{"compound": "Hf2SiGe", "space_group": "Amm2, #38", "method": "PBEsol+SOC", "remark": "doubtful", "mean magnitude of the group velocity on the Fermi surface [10⁵ m/s]": 4.384}
{"compound": "BaSrPdSi", "space_group": "R3m, #160", "method": "optB86b-vdW", "remark": "doubtful", "mean magnitude of the group velocity on the Fermi surface [10⁵ m/s]": 2.732}